Simulation summary

Calculations on a nitrogen–aluminum defect pair (N_B–Al_B) in h-boron nitride [P63/mmc] (at the measured lattice, charge -1, spin 1/2, about C1 symmetry, nucleus: B with 3 N at 1.48 to 1.50 Å, with the most spin) with DD-PBE0 on HSE06 geometries (remark: this charge is never the stable one; a lower, rearranged state exists) yield an isotropic ¹¹B hyperfine coupling constant of 43.4 MHz, a ¹¹B anisotropic hyperfine constant b (A∥ = a + 2b) of 20.0 MHz, an e²qQ/h for ¹¹B of 1.53 MHz and a N↑ − N↓ in the atom's Voronoi cell of 0.321 electrons.